Calculated properties

r2SCAN+rVV10 predicts that CsRbPb2Br6 [I-42m, #121] has a density of 4.76 g/cm³, an energy above competing phases of 29 meV/atom and a cohesive energy of 3.12 eV/atom.
DFT (r2SCAN) predicts that 2H-LiNbS2 [P63/mmc, #194] has a density of 4.29 g/cm³, an energy above competing phases of -61 meV/atom and a cohesive energy of 4.98 eV/atom.